Simulation summary

With HSE06 on r2SCAN geometries, we obtain for a Zn atom (bonded to 4 O; 3.24 Å from the defect) at an O vacancy (charge +2; the missing O was bonded to 1 Ga and 2 Zn; nearest metals Ga at 2.4 Å, Zn at 2.7 Å, Zn at 2.7 Å, Zn at 2.7 Å and Zn at 2.8 Å) in amorphous gallium-zinc oxide (1:5 Ga:Zn) (remark: such values missed their lab check; a learned potential made the glass) a quadrupole coupling C_Q of ⁶⁷Zn of -9.9 MHz.

With r2SCAN with semicore states, we obtain for a Zn atom (bonded to 4 O at 1.89 to 2.05 Å) (the higher in coupling of 2 such) in amorphous gallium-zinc oxide (1:1 Ga:Zn) (pristine structure from quench run 3) (remark: such values missed their lab check; a learned potential made the glass; the sign means little, as η is near 1) a quadrupole coupling C_Q of ⁶⁷Zn of -22.1 MHz.